First-principles data

potassium chromium selenide (KCr₅Se₈) [No. 12]; r²SCAN; me* 1.70 mₑ